1. Pd2TeSe2S, sheet: PET-OMAD-S (machine-learned potential) E_mix (reference: Pd2TeSe3 and Pd2TeS3 sheets of the same type) 6.272 meV per atom